rev-vdW-DF2 run on solid Al(C9H11F6N2O)(Me)2 (C9H11F6N2O has SMILES CN(C)CCN=C(C=C([O-])C(F)(F)F)C(F)(F)F), molecular crystal, space group P21/c, 4 formula units per primitive cell, hypothetical packing copied from the In analogue, an ordered model of a disordered crystal (remark: this method missed its lab check on differences between like compounds; probably too high, as the crystal has no thermal expansion or disorder) finished: S_gas − S_solid at 298 K and 1 bar = 230 J/(mol K)
rev-vdW-DF2 run on solid Cu(C7H11N2)(C5H12Si) (C7H11N2 has SMILES CC([NH-])=CC1=NCCC1, C5H12Si has SMILES C=C[Si](C)(C)C), molecular crystal, space group P21/c, 4 formula units per primitive cell (remark: this method missed its lab check on differences between like compounds; probably too high, as the crystal has no thermal expansion or disorder) finished: S_gas − S_solid at 298 K and 1 bar = 240 J/(mol K)
rev-vdW-DF2 run on solid C22H49N3Si3 (SMILES C[Si](C)(C)N(C(=NC1CCCCC1)N([Si](C)(C)C)[Si](C)(C)C)C1CCCCC1), molecular solid, P-1, 2 f.u. per primitive cell (remark: this method missed its lab check on differences between like compounds; probably too high, as the crystal has no thermal expansion or disorder) finished: S_gas − S_solid at 298 K and 1 bar = 241 J/(mol K)
rev-vdW-DF2 run on sublimation 1/2 Cu2(C10H19N2)2(s) → CuC10H19N2(g) (C10H19N2 has SMILES CC(C)(C)N=C1CCC(C)(C)[N-]1), molecular solid, P21/c, 2 f.u. per primitive cell (remark: this method missed its lab check on differences between like compounds; probably too high, as the crystal has no thermal expansion or disorder; a very soft mode may overstate the entropy and pressure) finished: S_gas − S_solid at 298 K and 1 bar = 236 J/(mol K)
rev-vdW-DF2 run on solid Pd(C9H12F6NO2)2 (C9H12F6NO2 has SMILES COCCN=C(C)CC([O-])(C(F)(F)F)C(F)(F)F), molecular solid, P-1, 1 f.u. per primitive cell (remark: this method missed its lab check on differences between like compounds; probably too high, as the crystal has no thermal expansion or disorder) finished: S_gas − S_solid at 298 K and 1 bar = 270 J/(mol K)
rev-vdW-DF2 run on MoOF4 sublimation as Mo2F8O2 vapor (2 formula units per gas molecule), crystallizing as chains in P21/c, with Z = 8 for the primitive cell (remark: this method missed its lab check on differences between like compounds; probably too high, as the crystal has no thermal expansion or disorder) finished: S_gas − S_solid at 298 K and 1 bar = 194 J/(mol K)
rev-vdW-DF2 run on solid Co(C14H24N2)(C5H5) (C14H24N2 has SMILES C(C=NC1CCCCC1)=NC1CCCCC1), molecular solid, P-1, 2 f.u. per primitive cell (remark: this method missed its lab check on differences between like compounds; probably too high, as the crystal has no thermal expansion or disorder) finished: S_gas − S_solid at 298 K and 1 bar = 235 J/(mol K)
rev-vdW-DF2 run on the sublimation Zn2(C8H18NO)2(Et)2(s) → Zn2(C8H18NO)2(Et)2(g) (C8H18NO has SMILES CC(CC(C)(C)[O-])N(C)C), molecular crystal, space group P-1, 1 formula unit per primitive cell (remark: this method missed its lab check on differences between like compounds; probably too high, as the crystal has no thermal expansion or disorder) finished: S_gas − S_solid at 298 K and 1 bar = 252 J/(mol K)
rev-vdW-DF2 run on the sublimation Hf2(NMe2)8(s) → Hf2(NMe2)8(g), molecular crystal, space group C2/c, 2 formula units per primitive cell (remark: this method missed its lab check on differences between like compounds; probably too high, as the crystal has no thermal expansion or disorder; a very soft mode may overstate the entropy and pressure) finished: S_gas − S_solid at 298 K and 1 bar = 238 J/(mol K)
rev-vdW-DF2 run on solid Zn(C9H16NO)2 (C9H16NO has SMILES CCCCN=C(C)C=C(C)[O-]), molecular solid, P-1, 2 f.u. per primitive cell (remark: this method missed its lab check on differences between like compounds; probably too high, as the crystal has no thermal expansion or disorder) finished: S_gas − S_solid at 298 K and 1 bar = 276 J/(mol K)
rev-vdW-DF2 run on sublimation 1/2 Cu2(iPr-amd)2(s) → CuC8H17N2(g), molecular solid, C2/c, 4 f.u. per primitive cell (remark: this method missed its lab check on differences between like compounds; probably too high, as the crystal has no thermal expansion or disorder; a very soft mode may overstate the entropy and pressure) finished: S_gas − S_solid at 298 K and 1 bar = 242 J/(mol K)
rev-vdW-DF2 run on solid Sn(C6H12NS2)2(C4H9)2 (C6H12NS2 has SMILES CCCCN(C)C(=S)[S-], C4H9 has SMILES [CH2-]CCC), molecular solid, C2/c, 2 f.u. per primitive cell (remark: this method missed its lab check on differences between like compounds; probably too high, as the crystal has no thermal expansion or disorder) finished: S_gas − S_solid at 298 K and 1 bar = 305 J/(mol K)
rev-vdW-DF2 run on the sublimation Ga2(mmp)2Cl4(s) → Ga2(mmp)2Cl4(g), molecular crystal, space group P21/c, 2 formula units per primitive cell (remark: this method missed its lab check on differences between like compounds; probably too high, as the crystal has no thermal expansion or disorder) finished: S_gas − S_solid at 298 K and 1 bar = 244 J/(mol K)
rev-vdW-DF2 run on solid Ga(C3H9As)Cl3 (C3H9As has SMILES C[As](C)C), molecular solid, P21/m, 2 f.u. per primitive cell (remark: this method missed its lab check on differences between like compounds; probably too high, as the crystal has no thermal expansion or disorder) finished: S_gas − S_solid at 298 K and 1 bar = 217 J/(mol K)
rev-vdW-DF2 run on solid C5H10Si (SMILES C#C[Si](C)(C)C), crystal of discrete molecules, P21, 6 f.u. per primitive cell (remark: this method missed its lab check on differences between like compounds; probably too high, as the crystal has no thermal expansion or disorder) finished: S_gas − S_solid at 298 K and 1 bar = 165 J/(mol K)
rev-vdW-DF2 run on sublimation Ga2(NHtBu)2Cl4(s) → Ga2(NHtBu)2Cl4(g), molecular solid, P21/c, 2 f.u. per primitive cell (remark: this method missed its lab check on differences between like compounds; probably too high, as the crystal has no thermal expansion or disorder; a very soft mode may overstate the entropy and pressure) finished: S_gas − S_solid at 298 K and 1 bar = 227 J/(mol K)
rev-vdW-DF2 run on solid Dy(iPr-guan)3, molecular crystal, space group P-1, 2 formula units per primitive cell (remark: this method missed its lab check on differences between like compounds; probably too high, as the crystal has no thermal expansion or disorder) finished: S_gas − S_solid at 298 K and 1 bar = 260 J/(mol K)
rev-vdW-DF2 run on sublimation 1/2 Y2(C4H14NSi2)6(s) → YC12H42N3Si6(g) (C4H14NSi2 has SMILES C[SiH](C)[N-][SiH](C)C), molecular solid, P-1, 2 f.u. per primitive cell (remark: this method missed its lab check on differences between like compounds; probably too high, as the crystal has no thermal expansion or disorder) finished: S_gas − S_solid at 298 K and 1 bar = 336 J/(mol K)
rev-vdW-DF2 run on the sublimation In3(C2H6Sb)3(Me)6(s) → In3(C2H6Sb)3(Me)6(g) (C2H6Sb has SMILES [CH3][Sb-][CH3]), molecular crystal, space group P21/c, 4 formula units per primitive cell (remark: this method missed its lab check on differences between like compounds; probably too high, as the crystal has no thermal expansion or disorder; a very soft mode may overstate the entropy and pressure) finished: S_gas − S_solid at 298 K and 1 bar = 349 J/(mol K)
rev-vdW-DF2 run on solid Hf(C11H19O2)4 (C11H19O2 has SMILES CC(C)C(=O)C=C([O-])CC(C)(C)C), molecular solid, C2/c, 2 f.u. per primitive cell (remark: this method missed its lab check on differences between like compounds; probably too high, as the crystal has no thermal expansion or disorder; a very soft mode may overstate the entropy and pressure) finished: S_gas − S_solid at 298 K and 1 bar = 329 J/(mol K)